With hybrid DFT (HSE06), we obtain for V$_{Si}$-Ga$_{Si}$ in 4H-silicon carbide (space group P6$_{3}$mc) (on the hexagonal site of Si and the hexagonal site of Si, net spin 1 μB at charge 0 and 2 μB at charge -1, in a metastable form at charge -1) (remark: the same atoms are lower as another defect; may be a broken-symmetry spin state; the spin is unsure; the pair isn't bound at some charges; such values missed their lab check) an emission width at 0 K (electron capture at charge 0) of 0.36 eV and an emission width at 0 K (hole capture at charge -1) of 0.31 eV.
With RPBE//rev-vdW-DF2, we obtain for the surface reaction CH$_{2}$C(O)CHC(O)O* + O* ⟶ CHC(O)CHC(O)O* + OH* on the Pt(111) slab (remark: not checked against measurements) a reaction energy (each species adsorbed separately) of 0.35 eV.
With hybrid DFT (HSE06), we obtain for F on O's site next to Ti on Zr's site in monoclinic ZrO2 (space group P21/c) (charge 0, spin 1/2, on the O site with 3 Zr at a mean 2.09 Å, about C1 symmetry, nucleus: Zr with 7 O at 2.07 to 2.26 Å, 3.41 Å from the atom with the most spin) a net spin on the atom (in its Voronoi cell) of 0.003 electrons, a net s spin on the atom (in its PAW sphere) of 0.001 electrons and a net d spin on the atom (in its PAW sphere) of 0.002 electrons.
Calculations on Ni at the Σ13 (31$\bar{4}$0)[0001] STGB in hcp Ru (substituting for Ru 3.0 Å from the boundary plane, one solute atom per 0.83 nm²) with DFT (r2SCAN) (remark: this method missed its lab check) yield a segregation energy from a substitutional site in bulk Ru (negative if bound) of -0.14 eV.
Calculations on the transition state of the gas-phase protolysis Ir(hfac)(CO)2 + HCl → IrCl(CO)2 + Hhfac (singlet path; Hhfac: hexafluoroacetylacetone (enol), hfac: hexafluoroacetylacetonate) with ωB97X-D3(BJ) yield a H-O distance (forming bond) of 1.83 Å and a H-O Mayer bond order (forming bond) of 0.05.
With RPBE//rev-vdW-DF2, we obtain for the H-elimination step cyclo[CH$_{2}$CH$_{2}$CH$_{2}$CH$_{2}$CH$_{2}$CH]* → cyclo[CH$_{2}$CH$_{2}$CH$_{2}$CH$_{2}$CHCH]* + H* on a RuAl(110) slab with Al/Ru termination an activation barrier from the adsorbed reactant of 0.09 eV.
Calculations on the clean Nb(110) surface (0.92 nm² cell) with r2SCAN+rVV10 yield a work function of 4.69 eV.
With PBEsol on HSE06 geometries, we obtain for Mg$_{Al}$-Hf$_{Al}$ in θ-alumina (charge -1, spin 1/2, on the Al site with 6 O at a mean 1.93 Å and the Al site with 6 O at a mean 1.93 Å, about C1 symmetry, nucleus: O with 2 Al at 1.75 to 1.82 Å and 1 Hf at 2.05 Å, 2.05 Å from the atom with the most spin) an isotropic ¹⁷O hyperfine coupling a of -34.1 MHz, an axial ¹⁷O hyperfine coupling b (A∥ = a + 2b) of -7.59 MHz, a quadrupole coupling eQVzz/h of ¹⁷O of -1.20 MHz and a net spin on the atom (in its Voronoi cell) of 0.074 electrons.
Calculations on Y$_{Nb}$ in niobium disilicide (space group P6$_{2}$22) with PBEsol on r2SCAN geometries (remark: not checked against measurements) yield a solution energy (against bulk Y and bulk Nb) of 1.65 eV.
Calculations on the gas-phase oxidative addition NbHCp2 + SiH2Cl2 → NbH(SiH2Cl)Cp2Cl with PW6B95-D3(BJ)//ωB97X-D3(BJ) (remark: the same calculation in ωB97M-V missed its lab check on transition metals' reaction enthalpies; an atom bridges the metal and another atom in the product) yield a reaction enthalpy at 298 K of -147.4 kJ/mol.
Calculations on the water-solvated [NiI$_{2}$(H$_{2}$O)$_{4}$] complex (octahedral, triplet) with ωB97M-V/SMD//B3LYP-D4 with 12 explicit outer waters yield a total intrinsic atomic orbital charge on the outer waters of 0.16 e.
With DFT (r2SCAN), we obtain for a Si3≡Si• dangling bond near the Al$_{2}$O$_{3}$/Si(001) interface (0.5 Å into the Si from interface 2, the lower (001) face of Si against Al2O3, total charge 0, reaction: among the atoms of Si• + HCl, a step that breaks O-H) (remark: one path at one site in one model; a more direct path may be much lower; more than one step, with one saddle converged; not checked against measurements) an energy of the transition state relative to the neutral dangling bond alone and HCl in the gas of 0.62 eV.